Formula  Case  Method  Remark  Result
amorphous In-Ga-Zn-O (In:Ga:Zn = 1:1:2)  In atom (bonded to 5 O at 2.07 to 2.20 Å), defect-free, melt-quenched sample 7  HSE06 on r2SCAN geometries  such values missed their lab check, which had only other elements; a learned potential made the glass  quadrupole coupling C_Q of ¹¹⁵In 137 MHz
amorphous oxide of In and Ga in the atomic ratio 3:1  In atom (bonded to 5 O at 2.09 to 2.20 Å), defect-free, melt-quenched sample 8  HSE06 on r2SCAN geometries  such values missed their lab check, which had only other elements; a learned potential made the glass  quadrupole coupling C_Q of ¹¹⁵In -172 MHz
amorphous In-Ga-Zn-O (In:Ga:Zn = 5:1:3)  In atom (bonded to 6 O; 3.63 Å from the defect) at an O vacancy with one H 3.0 Å away (charge -1; as H on metal; the missing O was bonded to 1 Ga and 2 Zn; the metals nearest to the vacant site are Ga at 1.6 Å, Zn at 1.7 Å, Zn at 2.0 Å, Zn at 3.0 Å and Zn at 3.2 Å)  DFT-r2SCAN  such values missed their lab check, which had only other elements; a learned potential made the glass; it may ionize in a larger cell; metals trap two of the electrons, and in HSE06 such forms are almost never as stable as charge +1; the sign means little, as η is near 1  quadrupole coupling C_Q of ¹¹⁵In 240 MHz; field-gradient asymmetry η 0.98
amorphous In-Ga-Zn oxide (In:Ga:Zn = 5:1:6)  In atom (bonded to 5 O at 2.10 to 2.35 Å), defect-free, quenched sample 7  HSE06 on r2SCAN geometries  such values missed their lab check, which had only other elements; a learned potential made the glass  quadrupole coupling C_Q of ¹¹⁵In -232 MHz